Calculated properties

When Li2AgHF2 (P-3m1, #164) is calculated with PBEsol (remark: doubtful), the DOS within ~0.2 eV of EF is 0.076 states/eV per atom.

We ran LDA on ordered Zr0.5Ti0.5Si (Pmc21, #26) and found that its DOS within ~0.2 eV of EF is 0.295 states/eV per atom.

We ran PBE on B2 MgAg (Pm-3m, #221) and found that its DOS within ~0.2 eV of EF is 0.288 states/eV per atom, its isotropically averaged Drude plasma energy is 8.395 eV and its orientation-averaged ρλ product is 9.306 10⁻¹⁶ Ω m².

When Fe5Co4Pd (P4/m, #83) (-1.6% axial strain in the [110] direction) is calculated with PBEsol, the DOS within ~0.2 eV of EF is 0.795 states/eV per atom, the spin polarisation in the vicinity of the Fermi level is -58.52 %, the maximum local spin moment is 2.738 Bohr magnetons and the stress along the uniaxial loading direction (positive for tension) is 0.138 GPa.

We ran LDA on GaN (P-6m2) and found that its DOS within ~0.2 eV of EF is 0.289 states/eV per atom and its mean Fermi velocity ⟨vF⟩ is 4.949 10⁵ m/s.

We ran r²SCAN on Al (Fm-3m) and found that its DOS within ~0.2 eV of EF is 0.368 states/eV per atom, its Hill-averaged shear modulus GH is 41.58 GPa, its Young's modulus (Voigt–Reuss–Hill average) is 108.6 GPa, its energy difference ΔE with respect to the P63/mmc phase is -16.30 meV/atom, its Hill-averaged Poisson ratio is 0.306 and its aggregate compressional wave velocity VP is 7.256 km/s. In experiments on Al (Fm-3m), the shear modulus is 26 GPa (bulk), the Young's modulus is 70 GPa (bulk), the Poisson's ratio is 0.345 (fcc) and the longitudinal speed of sound is 6300 m/s, or 6.3 km/s (typical value).

When NbMoS3 (P21/m, #11) (sheared by +1.5% between the [001] and [010] axes) is calculated with PBE, the DOS within ~0.2 eV of EF is 0.361 states/eV per atom, the energy difference ΔE with respect to the unstrained lattice is 0.698 meV/atom and the shear stress is 0.871 GPa.

When ZrPtSe4 (P-3m1, #164) is calculated with GFN1-xTB (tight binding) (remark: doubtful: it relaxed to a cell whose proportions differ from the given one's by over 8%), the DOS within ~0.2 eV of EF is 0.383 states/eV per atom.

When Co5Ag2Cu (P3m1) is calculated with PBEsol, the DOS within ~0.2 eV of EF is 0.831 states/eV per atom, the spin polarisation in the vicinity of the Fermi level is -60.28 % and the maximum local spin moment is 1.654 Bohr magnetons.

When Ti2TaNb2N5 (C2/m, #12) is calculated with vdW-DF2, the DOS within ~0.2 eV of EF is 0.437 states/eV per atom.

When a 2D sheet of NiOCl is calculated with PBEsol, the DOS within ~0.2 eV of EF is 0.698 states/eV per atom and the spin polarisation in the vicinity of the Fermi level is 24.88 %.

We ran PBE on Al2Cu (I4/mmm, #139) (-1% axial strain in the [100] direction) and found that its DOS within ~0.2 eV of EF is 0.364 states/eV per atom and its stress along the uniaxial loading direction (positive for tension) is -1.434 GPa.

When bcc calcium is calculated with PBEsol, the DOS within ~0.2 eV of EF is 1.535 states/eV per atom, the mean Fermi velocity ⟨vF⟩ is 2.965 10⁵ m/s, the second-order elastic constant C11 is 14.03 GPa, the second-order elastic constant C12 is 18.20 GPa and the second-order elastic constant C44 is 11.12 GPa.

When Mg2HgZnS4 (P4mm) is calculated with PBE+D3, the DOS within ~0.2 eV of EF is 0.078 states/eV per atom.

When BaTaInSi2 (Cmmm, #65) is calculated with revTPSS, the DOS within ~0.2 eV of EF is 0.702 states/eV per atom.

When Bi2O3 (Pn-3m) is calculated with PBEsol (remark: doubtful), the DOS within ~0.2 eV of EF is 0.404 states/eV per atom.

We ran r²SCAN on PtAuNi2Si4 (Pm, #6) and found that its DOS within ~0.2 eV of EF is 0.363 states/eV per atom.

We ran r²SCAN on MoRu (P-6m2) and found that its DOS within ~0.2 eV of EF is 0.824 states/eV per atom and its mean Fermi velocity ⟨vF⟩ is 5.328 10⁵ m/s.

When SmSbTe (P4/nmm) is calculated with PBEsol, the DOS within ~0.2 eV of EF is 3.120 states/eV per atom, the spin polarisation in the vicinity of the Fermi level is 84.73 % and the maximum local spin moment is 5.313 Bohr magnetons.

When BaSrZrNbO6 (P4mm, #99) is calculated with PBE, the DOS within ~0.2 eV of EF is 0.233 states/eV per atom.

When TaNbCo4 (F-43m) (no spin) is calculated with LDA, the DOS within ~0.2 eV of EF is 1.540 states/eV per atom and the energy relative to the ferromagnetically initialized state is 0.00 meV per Co atom.

We ran AM05 on MgAu3 (Cmmm, #65) (remark: doubtful) and found that its DOS within ~0.2 eV of EF is 0.347 states/eV per atom and its mean Fermi velocity ⟨vF⟩ is 9.376 10⁵ m/s.

We ran vdW-DF2 on HfTiMo2C4 (C2/m, #12) (-3% uniaxial deformation along [010], cell otherwise fixed) and found that its DOS within ~0.2 eV of EF is 0.285 states/eV per atom.

We ran LDA on V2RuCoSi2 (R-3m) and found that its DOS within ~0.2 eV of EF is 0.979 states/eV per atom.

We ran PBEsol on TaNb2HfC3 (R3m, #160) and found that its DOS within ~0.2 eV of EF is 0.453 states/eV per atom.

When MoGe (P213, #198) (cell parameters taken from RuGe) is calculated with PBE, the DOS within ~0.2 eV of EF is 0.701 states/eV per atom.

We ran PBE on La2CdGe (Amm2, #38) (cell parameters taken from La2CdSi) and found that its DOS within ~0.2 eV of EF is 1.080 states/eV per atom and its mean Fermi velocity ⟨vF⟩ is 2.061 10⁵ m/s.

We ran WC on a 2D sheet of tantalum disulfide (biaxial in-plane strain ε = +1%) and found that its DOS within ~0.2 eV of EF is 0.513 states/eV per atom, its energy difference ΔE with respect to the unstrained lattice is 2.300 meV/atom and its average in-plane stress (tensile positive) is 1.187 N/m.

We ran PBEsol on C49 titanium disilicide (under biaxial strain of +0.75% in the (001) plane) (remark: doubtful: the average over energy may be far from the value at the Fermi level itself, and can even change the other way) and found that its DOS within ~0.2 eV of EF is 0.268 states/eV per atom.

When tungsten phosphide (P-6m2, #187) is calculated with PBEsol, the DOS within ~0.2 eV of EF is 0.380 states/eV per atom and the mean Fermi velocity ⟨vF⟩ is 6.848 10⁵ m/s.

When V2CO (P-6m2, #187) is calculated with PBEsol+U, the DOS within ~0.2 eV of EF is 0.353 states/eV per atom and the mean Fermi velocity ⟨vF⟩ is 2.616 10⁵ m/s.

When AuAgZn2 (Fm-3m, #225) (under biaxial strain of +0.8% in the (001) plane) is calculated with BLYP, the DOS within ~0.2 eV of EF is 0.266 states/eV per atom, the mean Fermi velocity ⟨vF⟩ is 13.56 10⁵ m/s and the direction-averaged in-plane stress σip (positive for tension) is -0.898 GPa.